r2SCAN meta-GGA predicts that NaLiHfF₆ (P3̄1c) has an energy separation ΔE to the next valence band of 0.00 eV.
r2SCAN meta-GGA gives YCo5Ga7 (Imm2) an average partial charge on yttrium by Bader partitioning of 1.64 e, an average partial charge on cobalt by Bader partitioning of -0.28 e and an average partial charge on gallium by Bader partitioning of -0.03 e.
r²SCAN+rVV10 predicts that C22H28I2N4O2PtS2 (P-1) has a computed minimum vertical band gap in the presence of SOC of 2.18 eV.
r2SCAN meta-GGA gives Zr₂CrIr₂CuAl₂ (P4̄m2) a first-neighbor distance r(Cu–Al) of 2.71 Å, a first-neighbor distance r(Ir–Al) of 2.71 Å, a first-neighbor distance r(Zr–Ir) of 2.72 Å and a first-neighbor distance r(Zr–Cr) of 2.76 Å.